First-principles data

formula; method; remark; grain boundary energy (γ_gb) [J/m²]; excess volume per unit interface area [Å]
(50-51) twin GB in TaN (WC prototype); r2SCAN meta-GGA; "not checked against measurements; a lower structure may exist"; 2.638; 0.40